Computed values

## ordered Ge$_{0.25}$Si$_{0.75}$ [Pm], v$_{\mathrm{Si}}^{0}$ (site 10 of 12), supercell size: 32 atoms
LDA results
calculated energy gap between occupied and unoccupied states: 0.000 eV